When the second transition state of Cd-Te bond breaking during aqueous etching of CdTe with HCl (modeled by the Cd(OH)(H₂O)₂-TeH cluster) (3 further explicit waters, etchant at 1 mol/L, its parts already together, a path on which the metal first binds the new group; at this point: Cd-Te breaks) is calculated with ωB97M-V/SMD//B3LYP-D4, the Cd-Te Wiberg bond order (bond to the leaving group) is 0.05, the intrinsic atomic orbital charge on the central Cd is 1.52 e and the intrinsic atomic orbital charge on the leaving Te is -0.73 e.